Simulation summary

Task: estimate the rev-vdW-DF2 result for Ag_Co in FM Co(0001) (site depth 1.9 Å).
Answer: signed vertical distance of Ag above the clean slab's top atoms -1.93 Å, shift of Ag from its lattice site 0.02 Å, shortest Ag–Co distance 2.53 Å, net charge on silver (Bader partitioning) -0.27 e, change in the slab's magnetic moment -1.6 μB and largest atomic displacement in the host lattice 0.15 Å

Task: estimate the detailed balance with unit sticking on r2SCAN+rVV10//rev-vdW-DF2 result for SiClF$_3$ adspecies on the Si-terminated (011) surface of PtSi (cell axes b < a < c) (remark: the same calculation in rev-vdW-DF2 missed its lab check on binding energies).
Answer: log10 of the desorption rate constant in s⁻¹ at 200 °C 12.8, log10 of the desorption rate constant in s⁻¹ at 300 °C 13.2 and log10 of the desorption rate constant in s⁻¹ at 400 °C 13.4

Q: What does transition-state theory on optB88-vdW//r2SCAN+rVV10 give for tetrakis(tert-butoxo)hafnium adsorbed on a full inhibitor layer of butanethiol (bound by BuSH + OH* → C4H9S* + H2O; 3.3 per nm²) on amorphous HfO2 with 6.7 OH per nm² (1.19 nm² cell, gas at 10 Pa) (remark: not checked against measurements; crowded by its periodic images; one patch of a glass that a learned potential made; with estimated vibrations)?
A: The log₁₀ of the equilibrium fractional surface coverage of the undissociated molecule at 250 °C, reactions excluded is -3.2.

Q: What does r²SCAN give for self-trapped holes (a peroxide at charge +2) in amorphous InGaZnO4 (on atoms within a few Å of an O site at the top of the valence band, originally bonded to Zn at 1.87 Å, Zn at 1.90 Å, In at 2.06 Å) (remark: a learned potential made the glass; not checked against measurements, and a related check on crystals missed; one site in one model; the holes would rather be in the valence band)?
A: The (2+/0) transition level below the conduction band is 1.72 eV and the (2+/0) transition level above the valence band is -0.27 eV.

Task: estimate the r2SCAN with HSE06 band edges + a polaron self-interaction correction result for Zr incorporated on the In sublattice in ordered In$_{0.125}$Al$_{0.875}$N (Cm) (ordered alloy, Δμ_Zr = -3.96 eV and Δμ_In = 0 eV relative to the elemental phases) (remark: not checked against measurements).
Answer: formation energy in the 0 charge state with the Fermi level at the valence band maximum 2.66 eV

Task: estimate the scalar-relativistic ωB97M-V result for a free pair of neutral gallium and hafnium atoms (lowest electronic state found, relative to the separated-atom limit) (remark: not checked against measurements).
Answer: energy relative to the separated atoms at R = 0.8 Å 444.2 eV and energy relative to the separated atoms at R = 0.9 Å 268.5 eV

Q: What does r2SCAN+rVV10 on rescaled rev-vdW-DF2 geometries give for substitutional Ti at a site 1.2 Å below the Cu(110) surface (remark: the same calculation in rev-vdW-DF2 missed its lab check on pure metals)?
A: The Ti_Cu defect formation energy with chemical potentials from solid Ti and solid Cu is 0.20 eV and the impurity segregation energy, E(this site) − E(same site type 3.7 Å deep) is -0.12 eV.

Q: What does PBEsol + Landauer transport give for S substituting for Co at the Σ3 (112)[1-10] symmetric tilt grain boundary in fluorite CoSi2 (solute coverage 0.96 atoms/nm²) (remark: the same calculation in r2SCAN missed its lab check on pure metals' clean boundaries; may not be converged)?
A: The solute-induced increase in specific grain boundary resistance is -0.21 fΩ m², the RA is 1.39 fΩ m², the mean electron reflection probability is 53.2 % and the Landauer conductance divided by cross-sectional area is 0.3823 ×10¹⁵ S/m².

Task: estimate the r2SCAN on an unrelaxed geometry taken from a crystal result for gaseous IrF6 (from the crystal with space group Pnma, 4 formula units per primitive cell).
Answer: energy of the S = 1/2 state relative to the S = 3/2 state 46 kJ/mol

Q: What does r²SCAN give for an O atom (bonded to 2 In and 1 Ga; 3.68 Å from the defect) at interstitial H (charge -1; as H on metal; nearest metals In at 1.8 Å, Ga at 2.6 Å, Zn at 2.7 Å, Zn at 2.7 Å and In at 2.7 Å) in amorphous phase of In-Ga-Zn-O with 2:1:1 cation stoichiometry (remark: not checked against measurements; a learned potential made the glass; usually not the lowest form at this charge; includes a lasting rearrangement of the glass; without the cell's charged background, about 0.2 eV higher per unit of positive charge; with the core hole its sign may differ)?
A: The initial-state O 1s core-level shift (CLS) from the mean O binding energy in the defect-free film is -0.07 eV and the initial-state O 1s core-level binding energy shift relative to the same atom in the defect-free structure is 0.02 eV.

Q: What does RPBE on rescaled rev-vdW-DF2 geometries give for the H adatom on Ir(100) (hydrogen in the energetically favored site, area density 1.7 nm⁻²) (remark: the same calculation in rev-vdW-DF2 missed its lab check on pure metals; the real surface reconstructs, unlike this one; not fully relaxed)?
A: The H binding energy on the surface relative to half a gas-phase H$_2$ molecule (negative if exothermic) is -0.51 eV.

Q: What does harmonic transition-state theory on RPBE//rev-vdW-DF2 give for the MoSi$_2$(10-11) surface reaction MoO$_2$Cl* → MoOCl* + O* (hexagonal crystal structure, Si-terminated slab) (remark: only an estimate, as no saddle converged)?
A: The log₁₀ of the forward rate constant k$_f$ (s⁻¹) at 200 °C is 5.5, the log₁₀ of the forward rate constant k$_f$ (s⁻¹) at 300 °C is 6.7, the log₁₀ of the forward rate constant k$_f$ (s⁻¹) at 400 °C is 7.6 and the log10 k$_b$ (s⁻¹ per site, unit coverages) at 300 °C is 7.9.

Task: estimate the LAK + Boltzmann transport with a constant mean free path result for thallium metal (Tl) (Im-3m) (cell and coordinates from the r²SCAN meta-GGA) (remark: the same calculation in r2SCAN missed its lab check; the lattice has imaginary phonons at 295 K in one or more functionals).
Answer: low-field ordinary Hall constant at 295 K (positive if hole-like) -0.231 ×10⁻¹⁰ m³/C

Q: What does B2GP-PLYP-D3(BJ)//ωB97X-D3(BJ) give for gaseous Ge(OH)(dmap) (name: (1-dimethylamino-2-propoxo)(hydroxo)germanium) (remark: not checked against measurements)?
A: The vertical IP is 8.21 eV and the IE_ad is 7.51 eV.

Q: What does r2SCAN with HSE06 band edges give for Y on La's site in hexagonal La2O3 (P-3m1) (with the pure elements as reservoirs) (remark: not checked against measurements)?
A: The formation energy (E$_F$ = E$_g$/2) is -0.13 eV and the ground-state defect charge for E$_F$ − E$_V$ = E$_g$/2 is 0.00 e.

Task: estimate the PBE0-D3(BJ)//ωB97X-D3(BJ) result for the gas-phase dissociative electron attachment e⁻ + SiCl2(CO) → SiCl(CO) + Cl⁻ (remark: not checked against measurements).
Answer: thermodynamic energy threshold E$_{thr}$ at 0 K 0.05 eV